| Compound | Space group | Case | Functional | Result |
|---|---|---|---|---|
| MnNiSeS | Pmm2 | 3 + 3 superlattice | rev-vdW-DF2 | R at 589 nm 41.05 %; refractive index at 589 nm 2.871; imaginary part of the refractive index at 589 nm 2.120; refractive index at 193 nm 1.542; imaginary part of the refractive index at 193 nm 1.414 |
| ZnInPO | Pmc21 | - | BEEF-vdW | R at 589 nm 27.70 %; refractive index at 589 nm 3.054; imaginary part of the refractive index at 589 nm 0.681; refractive index at 193 nm 1.646; imaginary part of the refractive index at 193 nm 1.921 |
| titanium niobium silicide Ti3Nb3Si2 | P21/m | 2 + 2 superlattice | PBEsol | R at 589 nm 56.34 %; refractive index at 589 nm 3.585; imaginary part of the refractive index at 589 nm 3.438; refractive index at 193 nm 1.574; imaginary part of the refractive index at 193 nm 2.360 |
| PtCu3 intermetallic | I4/mmm | - | r2SCAN | R at 589 nm 65.42 %; refractive index at 589 nm 2.270; imaginary part of the refractive index at 589 nm 3.945; imaginary part of the refractive index at 193 nm 1.793 |